crystal	symmetry	method	remark	result
CsSr₂OsO₅	Immm	r2SCAN meta-GGA	-	absolute value of the spin moment μ_S at the Os site (SOC included) 1.20 Bohr magnetons
Rb₃Sm₂ErS₆	C2/m	r2SCAN+rVV10	4f levels left out	E above hull 3 meV per atom; ρ 4.60 g cm⁻³
CdGaAlS₄	I4̄	r2SCAN meta-GGA	-	ab-plane effective electron mass 0.24 mₑ; electron effective mass along c 0.34 mₑ
CeMgInBr₆	P3̄1c	r2SCAN+U	-	5d orbital population per Ce atom (occupied states) 1.6; 4f orbital population per Ce atom (occupied states) 1.2; band center ε_4f − E_VBM of occupied Ce states -0.17 eV; 5s orbital population per In atom (occupied states) 2.0; band center ε_5s − E_VBM of occupied In states -2.31 eV; 5p orbital population per In atom (occupied states) 0.7